First-principles data

crystal, space group, theory, average volume per atom [Å3/atom]
BaCu, P6_3/mmc, DFT-PBEsol, 33.5
GaAl4Sb5, I-4m2, DFT-r2SCAN, 29.4